DFT results

| formula | symmetry | case | method | remark | result |
|---|---|---|---|---|---|
| HfZr3SiC2 | Cmcm | - | r2SCAN | - | mean bond length at the Hf site for 2-fold coordination 2.290 Å |
| Al2Li4S3Se5Tl2 | P1 | - | HSE06 | - | calculated electronic band gap 2.58 eV |
| HfS2Te2Zr | Cm | sheet, 1-layer | rVV10 | - | enthalpy of formation -1.15 eV atom⁻¹ |
| ε-InSe | P-6m2 | Cr substituting for Se (CrSe) (site 1 of 2), 1 of 16 replaced | optB88-vdW+U | - | total spin moment m_s of the cell 3.998 μB; highest spin magnetic moment among all atomic sites 4.275 μB |
| InZr3 | I4/mmm | neutral In-on-Zr antisite (InZr) (site 1 of 2), supercell size: 36 atoms, chemical potential limit: Zr-rich | HSE06 | doubtful: it includes the strain energy of another functional's geometry | ΔE_f 0.95 eV |
| kotulskite (PdTe) | - | Ta substituting for Pd (TaPd), 1 of 16 replaced | PBEsol | - | substitutional energy 1.06 eV |
| Ti8C4O3 | C2/m | Ge substituting for C (site 3 of 3), 1 in 8 | PBEsol | - | substitutional energy 3.98 eV |
| N3W2 | P63/mmc | sheet, 2-layer | LDA | - | workfunction 7.36 eV |